Q: What does LAK on r²SCAN geometries give for an O atom (bonded to 2 In and 2 Zn at 1.88 to 2.25 Å) in amorphous indium gallium zinc oxide with an atomic ratio of In:Ga:Zn = 3:1:1 (melt-quench model no. 3, without defects) (remark: such values missed their lab check; a learned potential made the glass)?
A: The quadrupole coupling C_Q of ¹⁷O is -2.15 MHz.

Q: What does HSE06 on r²SCAN+rVV10 geometries give for a free-standing (001) film of 6 cation layers cut from polar orthorhombic (Pca21) Hf0.5Zr0.5O2 (polar axis c, Hf and Zr in alternate planes, with 3 H2O taken up on each face and 1 × (H⁺ taken off on the positive face and H⁺ added on the negative face) per 26 Å² cell) (remark: this method missed its lab check; some molecules are loosely bound and turn easily; sensitive to the arrangement of H; the k-mesh can miss a band edge)?
A: The ionisation energy (from the bulk band edge, polarization's positive face) is 7.15 eV and the ionisation energy (from the bulk band edge, polarization's negative face) is 6.09 eV.

Task: estimate the rev-vdW-DF2 result for CH3NCHO on Cu(111) (remark: this method missed its lab check).
Answer: formation energy (against CH4(g), NH3(g), H2O(g) and H2(g)) 2.23 eV

Task: estimate the rev-vdW-DF2//r²SCAN+rVV10 result for tricarbonyl(cycloheptatriene)molybdenum adsorbed on clean TiN (100) facet (1.16 nm² of surface per supercell) (remark: not checked against measurements; the adsorbed molecule has a nearly broken bond).
Answer: molecular adsorption energy (negative if bound) -1.86 eV

Q: What does r²SCAN+rVV10 give for atomic Cl adsorbed on θ-TaN(0001), with a full layer of NH in the places of the next N (areal density of adsorbates: 1.12 nm⁻²) (remark: an idealized termination)?
A: The deformation energy of the surface is 0.26 eV, the interaction energy of the deformed adsorbate and surface is -2.87 eV, the nonlocal dispersion term of the adsorption energy is -0.11 eV, the zero-point energy change on adsorption is 0.02 eV and the highest harmonic wavenumber of the adsorbate is 175 cm-1.

Task: estimate the r²SCAN on HSE06 geometries result for the (F(O)–H(i)) defect complex in monoclinic hafnium(IV) oxide (charge -1, spin 1/2, on the O site with 3 Hf at a mean 2.08 Å, about C1 symmetry, nucleus: Hf with 7 O at 2.05 to 2.26 Å, 3.41 Å from the atom with the most spin) (remark: this charge is never the stable one).
Answer: net spin on the atom (in its Voronoi cell) 0.018 electrons

Task: estimate the r²SCAN with HSE06 band edges result for the point defect Au(i) in anatase titanium(IV) oxide (remark: a lower state may be missing; spin-orbit coupling matters here, and is left out; less sure for a partly filled d or f shell; the host's gap is unsure).
Answer: transition level above valence band (+3/+1) 2.37 eV and transition level below conduction band (+3/+1) 1.27 eV

Task: estimate the r²SCAN+rVV10 result for the etch step (*Ge)2(*GeH)GeH + HCl(g) → (*Ge)(*GeH)GeHCl + *GeH (HCl breaking the Ge-Ge back bond) on Ge(100)-(2×1), with one H on each dimer atom (1.28 nm² cell) (remark: its k-points omit Γ, so the gap may be too wide).
Answer: theoretical gap of the thin slab with its surface states (before the step) 1.38 eV, theoretical gap of the thin slab with its surface states (at the transition state) 1.31 eV and theoretical gap of the thin slab with its surface states (with the products adsorbed) 1.42 eV

Task: estimate the HSE06 result for the (B(Si)–Na(i)) defect complex in Si (elemental silicon) (ground-state configuration in each charge state).
Answer: relaxation volume (charge 0) -2.4 Å³, slope of the formation energy with tensile biaxial strain in the (001) plane (charge 0) 18 meV/%, slope of the formation energy with tensile strain under uniaxial stress along [110] (charge 0, minimum over orientations) 0 meV/% and slope of the formation energy with tensile strain under uniaxial stress along [110] (charge 0, maximum over orientations) 17 meV/%

Task: estimate the PBEsol ΔSCF on HSE06 geometries result for a C atom (bonded to 4 Si at 1.74 to 1.85 Å; 2.2 Å from the defect's centre; 1.8 Å into the 4H-SiC from the interface at the Si face (0001) of 4H-SiC) at a C dangling bond (backed by three Si, a C adatom over a second-layer C) (charge 0; spin moment 1 μB; 0.4 Å into the amorphous SiO2 from the interface at the Si face (0001) of 4H-SiC) in a stack of nitrided 4H-SiC/SiO2 stack with (0001) and (000-1) interfaces (remark: atoms' shifts narrowly missed their lab check; one small model of the interface).
Answer: initial-state part of the C 1s shift (relative to the mean line inside the 4H-SiC without the defect) -0.97 eV and final-state (screening) part of the C 1s shift (relative to the mean line inside the 4H-SiC without the defect) 0.04 eV

Q: What does binary-encounter-Bethe (BEB) theory on Hartree-Fock orbitals with an ωB97M-V threshold give for gaseous Ru(PH3) (name: (phosphine)ruthenium) (remark: not checked against measurements; Hartree-Fock's electronic state may differ from DFT's; a species has a lower, rearranged form)?
A: The total electron-impact ionization cross section at 50 eV is 10.1 Å², the total electron-impact ionization cross section at 70 eV is 10.3 Å², the total electron-impact ionization cross section at 100 eV is 9.73 Å², the total electron-impact ionization cross section at 200 eV is 7.55 Å², the total electron-impact ionization cross section at 500 eV is 4.39 Å² and the total electron-impact ionization cross section at 1000 eV is 2.66 Å².

Q: What does PBE0-D3(BJ)//ωB97X-D3(BJ) give for the electron-induced dipolar dissociation of gaseous CF2I into F⁻ and CFI⁺ (remark: not checked against measurements)?
A: The thermochemical threshold energy at 0 K is 10.24 eV.

Task: estimate the rev-vdW-DF2 result for an ordered monolayer of the phosphonic acid C7H9O3P (R-PO(OH)2 → RPO3H* + H*, R = benzyl, H* on a surface anion) on bare wurtzite ZnO(10-10) (areal density 3.98 nm⁻², 2-molecule supercell) (remark: not checked against measurements; protons moved, so the layer isn't quite the equation's product).
Answer: reaction energy per molecule (from the uncoated surface and the gas, negative if favourable) -3.25 eV and reaction energy per area (from the uncoated surface and the gas, negative if favourable) -12.9 eV/nm²

Q: What does rev-vdW-DF2 give for iridium cluster (2 atoms) on SiO2 (α-cristobalite, (101) surface, 4.9 Si-CH3 per nm²) (without surface reaction) (remark: the same calculation in r2SCAN+rVV10 missed its lab check; rests on an intact structure that is metastable against reacting with the surface; the flat form isn't level)?
A: The energy of the heaped or upright form less the flat-lying form is -0.30 eV.

Q: What does r²SCAN+rVV10//rev-vdW-DF2 give for Mo(CH3C(CH2)(CH3)N) adsorbed on Si-terminated tetragonal MoSi2(112) (remark: the same calculation in rev-vdW-DF2 missed its lab check)?
A: The formation energy (against Mo(s), CH4(g), NH3(g) and H2(g)) is 2.94 eV.

Task: estimate the r²SCAN result for a Ga atom (neighbours O at 1.91, 1.94, 1.94, 2.00 and 2.08 Å; nearest metal Ga at 2.84 Å; 5.34 Å from the defect) at interstitial H (charge 0; as a hydroxyl; nearest metals Ga at 2.2 Å, Ga at 2.6 Å, Ga at 2.7 Å, Ga at 2.7 Å and Ga at 2.7 Å) in amorphous Ga2O3 (remark: a learned potential made the glass; this form is never the stable one in HSE06).
Answer: net s spin on the atom (in its PAW sphere) 0.005 electrons, net p spin on the atom (in its PAW sphere) 0.003 electrons and net d spin on the atom (in its PAW sphere) 0.001 electrons

Task: estimate the r²SCAN result for an interstitial O2 molecule in amorphous In-Ga-Zn oxide (In:Ga:Zn = 1:3:6) (charge 0, as a triplet O2 molecule, with O bonded to no metal, and O bonded to no metal) (remark: a learned potential made the glass).
Answer: O-O bond length 1.208 Å, highest harmonic wavenumber of the defect's atoms, with the host held 1566 cm-1 and mean Bader charge of that O -0.05 e

Q: What does optB88-vdW//rev-vdW-DF2 give for the H-transfer step from adsorbed CH2NH to the Mo(321) surface, CH2NH* → CHNH* + H* (remark: the same calculation in rev-vdW-DF2 missed its lab check)?
A: The activation barrier from the adsorbed reactant is 0.47 eV and the energy of the transition state relative to the gas-phase reactant is -2.11 eV.

Task: estimate the ωB97M-V//ωB97X-D3(BJ) result for the product complex of the gas-phase ligand exchange Al(CH3)3 + BH3 → AlH(CH3)2 + BH2CH3 (singlet) (remark: not checked against measurements).
Answer: enthalpy at 298 K relative to the separated reactants -154.0 kJ/mol

Q: What does r²SCAN+rVV10 give for polar orthorhombic (Pca21) HfO2 with Si on 6.25% of the cation sites ((111) film at +2% biaxial strain, one quasi-random Hf30Si2O64 cell, single domain, axis 1 the long one and 3 along the polarization as counted from fluorite) (remark: the polar phase is strongly distorted)?
A: The clamped-ion piezoelectric constant e33 is 0.43 C/m², the internal-strain part of the piezoelectric constant e33 is -2.70 C/m² and the clamped-ion elastic constant C33 is 455 GPa.

Task: estimate the HSE06 (partly with r²SCAN force constants) + T-matrix and Boltzmann transport result for the point defect Al(C) in zinc blende carborundum (defect conc. 1E20/cm3, q = +1, 2 unpaired e⁻, excl. free-carrier scattering) (remark: the same calculation in r2SCAN missed its lab check on dopants that give free carriers; the defect's scattering is probably a little low; leaves out scattering by the defect's spin or reorientation; rough, as its electronic state depends on the k-points).
Answer: mean phonon-defect scattering rate from the force-constant change alone (2 THz) 0.76 ns⁻¹, mean phonon-defect scattering rate from the force-constant change alone (3 THz) 4.9 ns⁻¹, mean phonon-defect scattering rate from the force-constant change alone (4 THz) 24 ns⁻¹, mean phonon-defect scattering rate from the force-constant change alone (6 THz) 390 ns⁻¹, mean phonon-defect scattering rate from the force-constant change alone (8 THz) 250 ns⁻¹ and mean phonon-defect scattering rate from the force-constant change alone (12 THz) 140 ns⁻¹

Q: What does RPBE//rev-vdW-DF2 give for the reaction SiClF2* → SiF2* + Cl* on Si-terminated CoSi2(111) (remark: not checked against measurements)?
A: The reaction energy (each species adsorbed separately) is 0.30 eV.

Task: estimate the G0W0 from r²SCAN + r²SCAN relaxation energies result for the point defect Ni(In) in c-diindium trioxide (at the 8a Wyckoff position with 6 O nearest neighbours, average distance 2.18 Å) (remark: less sure for a partly filled d or f shell; the host's gap may be too narrow; not converged with the cell's size; not checked against measurements).
Answer: transition level above valence band (+1/0) 1.76 eV

Task: estimate the HSE06 on r²SCAN geometries result for InAs (space group F-43m) doped with 6.6×10²⁰ cm⁻³ Be occupying 3.7% of the In sublattice (non-SOC calculation, ordered array of charge-neutral dopants, undoped r2SCAN+rVV10 cell parameters) (remark: this method missed its lab check).
Answer: theoretical change in the band gap (undoped host with as many holes in jellium) -0.012 eV, rise of the absorption edge (undoped host with as many holes in jellium) 0.408 eV, optical effective mass (undoped host with as many holes in jellium) 0.455 m_e and unscreened plasma energy (undoped host with as many holes in jellium) 1.41 eV

Q: What does r²SCAN give for Zn-doped GaN (P63mc, 2.78% of Ga sites substituted, 1.2×10²¹ cm⁻³) (neutral dopants in a periodic supercell, undoped r2SCAN lattice parameters) (remark: not checked against measurements)?
A: The change from spin-orbit coupling in the Fermi level's depth in the band (undoped host with as many holes in rigid bands) is 0.002 eV.

Q: What does LAK on r²SCAN geometries give for an O atom (bonded to 3 Ga; 2.86 Å from the defect) at an O vacancy holding one H (charge -1; as H on metal; the missing O was bonded to 3 Ga; nearest metals Ga at 1.4 Å, Ga at 1.6 Å, Ga at 2.2 Å, Ga at 3.4 Å and Zn at 3.4 Å) in non-crystalline Ga-Zn oxide of metal composition Ga:Zn = 2:1 (remark: such values missed their lab check; a learned potential made the glass; metals trap two of the electrons, and in HSE06 such forms are almost never as stable as charge +1)?
A: The quadrupole coupling C_Q of ¹⁷O is 5.06 MHz.

Task: estimate the scalar-relativistic ωB97M-V result for an isolated neutral Cs–Hg atom pair (lowest-energy electronic solution found, head-on encounter, energy as ECM) (remark: not checked against measurements).
Answer: distance of closest approach (at 1000 eV) 0.786 Å and distance of closest approach (at 3000 eV) 0.577 Å

Task: estimate the RPBE-D3//r²SCAN+rVV10 result for CH4 adsorbed at the bare (110) facet of InP (molecularly adsorbed at 0.68 per nm²) (remark: the same calculation in r2SCAN+rVV10 missed its lab check).
Answer: adsorption energy (negative if bound) -0.15 eV

Task: estimate the r²SCAN result for an O atom (bonded to 1 In, 1 Ga and 1 Zn; 2.79 Å from the defect) at an O vacancy (charge 0; the missing O was bonded to 2 Ga and 1 Zn; nearest metals Ga at 1.4 Å, Ga at 1.5 Å, Zn at 2.1 Å, Ga at 2.8 Å and Ga at 3.7 Å) in amorphous In-Ga-Zn oxide (In:Ga:Zn = 2:1:1) (remark: such values missed their lab check; a learned potential made the glass).
Answer: quadrupole coupling C_Q of ¹⁷O 5.14 MHz and field-gradient asymmetry η 0.03

Q: What does HSE06-D3(BJ)//r²SCAN+rVV10 give for an inhibitor layer of benzotriazole (bound by benzotriazole + OH* → C6H4N3* + H2O) on a-Al2O3 slab with 7.2 surface OH per nm² (1.11 nm² of surface per supercell) (remark: r2SCAN+rVV10 missed its lab check on layers' densities and losses; one patch of a glass that a learned potential made; the slab has a lower form)?
A: The reaction energy per added molecule (from 0 to 0.9 per nm²) is -0.77 eV, the reaction energy per added molecule (from 0.9 to 1.8 per nm²) is -0.58 eV, the reaction energy per added molecule (from 1.8 to 2.7 per nm²) is -0.74 eV, the reaction energy per added molecule (from 2.7 to 3.6 per nm²) is -0.25 eV and the reaction energy per added molecule (from 3.6 to 4.5 per nm²) is 0.78 eV.

Q: What does HSE06+D3(BJ)//r²SCAN+rVV10 give for W_6 supported on β-Si3N4 (10-10) with 4.5 NH2 per nm² and 4.5 NH per nm² (most stable cluster geometry obtained, surface reaction not included) (remark: the same calculation in r2SCAN+rVV10 missed its lab check; rests on an intact structure that is metastable against reacting with the surface)?
A: The binding energy per atom against free atoms (positive if bound) is 4.97 eV and the energy to split into adsorbed clusters of 4 and 2 atoms is 6.47 eV.

Q: What does r²SCAN + T-matrix and Boltzmann transport give for the As vacancy in AlAs (aluminium arsenide) (charge state +3, free-carrier scattering neglected, defect concentration 1 × 10²⁰ cm⁻³, T = 300 K, RTA) (remark: this method missed its lab check on dopants that give free carriers; the defect's scattering is probably a little low; a lower structure may have been missed; this charge state may not be the stable one)?
A: The phonon frequency (below which 50% of the heat is carried) is 1.3 THz and the phonon mean free path (below which 50% of the heat is carried) is 310 nm.